Calculated properties

formula	space group	system	method	result
Sr<sub>3</sub>Fe<sub>2</sub>O<sub>5</sub>	Immm, #71	at 600 K	r2SCAN+U	upper cut-off frequency enclosing 50% of the integrated spectral thermal conductivity κ(ω) for 100 nm grains 94 cm-1; upper cut-off frequency enclosing 90% of the integrated spectral thermal conductivity κ(ω) for 100 nm grains 315 cm-1
K<sub>2</sub>CoS<sub>2</sub>	Ibam, #72	-	r2SCAN+rVV10	average K vibrational frequency ω<sub>av</sub> 118 cm-1; average Co vibrational frequency ω<sub>av</sub> 169 cm-1; average S vibrational frequency ω<sub>av</sub> 206 cm-1